Simulation summary

HSE06 on r2SCAN geometries predicts that an O atom (bonded to 1 In and 3 Zn; 3.80 Å from the defect) at interstitial H (charge +1; as a hydroxyl; nearest metals Zn at 2.4 Å, Zn at 2.5 Å, In at 2.7 Å, In at 2.7 Å and Zn at 3.0 Å) in amorphous In-Zn-O with In:Zn = 1:2 (remark: such values missed their lab check; a learned potential made the glass; the sign means little, as η is near 1) has a quadrupole coupling C_Q of ¹⁷O of 2.99 MHz.

LAK on r2SCAN geometries gives an O atom (bonded to 2 In and 2 Zn at 2.03 to 2.16 Å) in non-crystalline In–Ga–Zn oxide with [In]:[Ga]:[Zn] = 2:3:1 (melt-quench model no. 7, without defects) (remark: such values missed their lab check; a learned potential made the glass) a quadrupole coupling C_Q of ¹⁷O of 2.82 MHz.

HSE06 on r2SCAN geometries predicts that an O atom (bonded to 4 Zn; 2.71 Å from the defect) at interstitial H (charge -1; as H on metal; nearest metals Zn at 1.6 Å, Zn at 1.8 Å, Zn at 3.1 Å, Zn at 3.2 Å and Ga at 3.3 Å) in amorphous Ga-Zn-O with Ga:Zn = 1:5 (remark: such values missed their lab check; a learned potential made the glass; usually not the lowest form at this charge) has a quadrupole coupling C_Q of ¹⁷O of -2.04 MHz.

r²SCAN gives an O atom (bonded to 4 Ga; to 3 Ga without the defect; 3.36 Å from the defect) at interstitial H (charge -1; as a hydroxyl; nearest metals Zn at 2.2 Å, Ga at 2.6 Å, Ga at 2.7 Å, Ga at 2.8 Å and Ga at 2.9 Å) in amorphous Ga-Zn-O with Ga:Zn = 5:1 (remark: such values missed their lab check; a learned potential made the glass; metals trap two of the electrons; includes a lasting rearrangement of the glass) a quadrupole coupling C_Q of ¹⁷O of -3.04 MHz and a field-gradient asymmetry η of 0.64.

HSE06 on r2SCAN geometries gives an O atom (bonded to 1 In, 1 Ga and 1 Zn; 3.24 Å from the defect) at an O vacancy (charge 0; the missing O was bonded to 1 In and 2 Ga; nearest metals Ga at 1.6 Å, In at 1.9 Å, Ga at 2.4 Å, Zn at 2.8 Å and In at 3.6 Å) in amorphous In-Ga-Zn oxide (In:Ga:Zn = 1:2:1) (remark: such values missed their lab check; a learned potential made the glass) a quadrupole coupling C_Q of ¹⁷O of 6.64 MHz.

r²SCAN gives an O atom (bonded to 2 In and 2 Ga; 3.37 Å from the defect) at an O vacancy with one H 2.2 Å away (charge -1; as H on metal; the missing O was bonded to 2 In and 2 Ga; the metals nearest to the vacant site are In at 1.5 Å, Zn at 1.7 Å, In at 2.3 Å, Ga at 2.8 Å and Ga at 3.7 Å) in non-crystalline In–Ga–Zn oxide with [In]:[Ga]:[Zn] = 4:2:3 (remark: such values missed their lab check; a learned potential made the glass; metals trap two of the electrons, and in HSE06 such forms are almost never as stable as charge +1) a quadrupole coupling C_Q of ¹⁷O of 2.67 MHz and a field-gradient asymmetry η of 0.61.

LAK on r2SCAN geometries gives an O atom (bonded to 4 In at 2.12 to 2.39 Å) in amorphous In-Ga-O with In:Ga = 3:1 (melt-quench model no. 5, without defects) (remark: such values missed their lab check; a learned potential made the glass) a quadrupole coupling C_Q of ¹⁷O of 1.02 MHz.

LAK on r2SCAN geometries predicts that an O atom (bonded to 2 In and 1 Ga; 3.74 Å from the defect) at interstitial H (charge +1; as a hydroxyl; nearest metals Ga at 2.4 Å, In at 2.6 Å, Ga at 2.7 Å, Ga at 2.7 Å and In at 3.2 Å) in non-crystalline In–Ga–Zn oxide with [In]:[Ga]:[Zn] = 3:2:1 (remark: such values missed their lab check; a learned potential made the glass) has a quadrupole coupling C_Q of ¹⁷O of 5.13 MHz.

LAK on r2SCAN geometries predicts that an O atom (bonded to 1 In and 3 Ga; 2.90 Å from the defect) at interstitial H (charge +1; as a hydroxyl; nearest metals Ga at 2.4 Å, In at 2.6 Å, Ga at 2.6 Å, In at 2.9 Å and In at 2.9 Å) in non-crystalline In–Ga–Zn oxide with [In]:[Ga]:[Zn] = 3:1:1 (remark: such values missed their lab check; a learned potential made the glass) has a quadrupole coupling C_Q of ¹⁷O of 2.80 MHz.

LAK on r2SCAN geometries gives an O atom (bonded to 4 In at 2.12 to 2.55 Å) in amorphous In-Zn-O with In:Zn = 2:1 (melt-quench model no. 6, without defects) (remark: such values missed their lab check; a learned potential made the glass) a quadrupole coupling C_Q of ¹⁷O of 1.81 MHz.

HSE06 on r2SCAN geometries gives an O atom (bonded to 2 Ga and 1 Zn; 3.06 Å from the defect) at an O vacancy (charge 0; the missing O was bonded to 1 Ga and 3 Zn; nearest metals Zn at 1.5 Å, Ga at 1.7 Å, Zn at 2.2 Å, Zn at 2.2 Å and Zn at 3.3 Å) in amorphous Ga-Zn-O with Ga:Zn = 1:2 (remark: such values missed their lab check; a learned potential made the glass) a quadrupole coupling C_Q of ¹⁷O of 4.14 MHz.

r2SCAN with semicore states gives an O atom (bonded to 2 Ga and 1 Zn at 1.83 to 1.95 Å) in amorphous Ga-Zn-O with Ga:Zn = 1:1 (melt-quench model no. 5, without defects) (remark: such values missed their lab check; a learned potential made the glass) a quadrupole coupling C_Q of ¹⁷O of 5.72 MHz.

r²SCAN gives an O atom (bonded to 1 In, 1 Ga and 2 Zn; 2.74 Å from the defect) at an O vacancy with one H 4.4 Å away (charge +1; as H on metal; the missing O was bonded to 2 Ga and 1 Zn; the metals nearest to the vacant site are Ga at 1.8 Å, Ga at 2.0 Å, Zn at 2.7 Å, Zn at 2.9 Å and Zn at 3.2 Å) in amorphous InGaZnO₄ quenched at 3 K/ps (remark: such values missed their lab check; a learned potential made the glass; the sign means little, as η is near 1) a quadrupole coupling C_Q of ¹⁷O of 2.53 MHz and a field-gradient asymmetry η of 0.94.

LAK on r2SCAN geometries predicts that an O atom (bonded to 1 Ga and 2 Zn at 1.80 to 1.93 Å) in amorphous In-Ga-Zn oxide (In:Ga:Zn = 1:1:2) (defect-free, quenched sample 7) (remark: such values missed their lab check; a learned potential made the glass) has a quadrupole coupling C_Q of ¹⁷O of -4.21 MHz.

LAK on r2SCAN geometries gives an O atom (bonded to 2 In and 2 Zn; 3.46 Å from the defect) at an O vacancy holding one H (charge -1; as H on metal; the missing O was bonded to 2 In and 2 Zn; nearest metals Zn at 1.7 Å, In at 1.8 Å, Zn at 2.0 Å, In at 2.4 Å and In at 3.5 Å) in amorphous In-Ga-Zn oxide (In:Ga:Zn = 2:1:3) (remark: such values missed their lab check; a learned potential made the glass; it may ionize in a larger cell; metals trap two of the electrons, and in HSE06 such forms are almost never as stable as charge +1) a quadrupole coupling C_Q of ¹⁷O of -0.75 MHz.

LAK on r2SCAN geometries predicts that an O atom (bonded to 2 Ga; 2.99 Å from the defect) at an O vacancy holding one H (charge +1; as H on metal; the missing O was bonded to 3 Ga; nearest metals Ga at 1.9 Å, Ga at 2.2 Å, Ga at 2.2 Å, Ga at 3.2 Å and Ga at 3.4 Å) in Ga₂O₃ with an amorphous structure (remark: such values missed their lab check; a learned potential made the glass) has a quadrupole coupling C_Q of ¹⁷O of -5.56 MHz.